We ran r²SCAN on a free-standing 1.05 nm thick (110) film of RuAl [Pm-3m] (5 atomic layers, with 7.9 F atoms/nm² adsorbed in an ordered layer on the top face) (remark: not checked against measurements; magnetic here, unlike the bulk, perhaps spuriously) and found that its E_ads per F atom (vs. ½ F2, negative = exothermic, ZPE excluded) is -3.72 eV.
When a free-standing (110) slab, 3.04 nm thick, of nickel monoaluminide [Pm-3m] (15-atomic-layer slab, ordered F adsorption on the top side at a coverage of 8.6 × 10¹⁴ atoms/cm²) is calculated with PBEsol on rescaled r²SCAN geometries (remark: not checked against measurements), the E_ads per F atom (vs. ½ F2, negative = exothermic, ZPE excluded) is -3.70 eV.
We ran PBEsol on rescaled r²SCAN geometries on a free-standing (100) slab, 0.63 nm thick, of molybdenum [Im-3m] (4-atomic-layer slab, ordered F adsorption on the top side at a coverage of 10.1 × 10¹⁴ atoms/cm²) (remark: not checked against measurements) and found that its E_ads per F atom (vs. ½ F2, negative = exothermic, ZPE excluded) is -4.33 eV.
We ran r²SCAN on a free-standing (110) slab, 1.09 nm thick, of iridium [Fm-3m] (8-atomic-layer slab, ordered F adsorption on the top side at a coverage of 9.5 × 10¹⁴ atoms/cm²) (remark: not checked against measurements; magnetic here, unlike the bulk, perhaps spuriously) and found that its E_ads per F atom (vs. ½ F2, negative = exothermic, ZPE excluded) is -2.95 eV.